Simulation summary

Within r2SCAN+D3(BJ), Pt₃TeS₂Se₃ [Cm] is found to have a calculated band-gap energy of 0.00 eV.

ScTa4Fe5 [P4/mmm] was studied in PBEsol+DMFT, where its calculated band-gap energy equals 0.00 eV.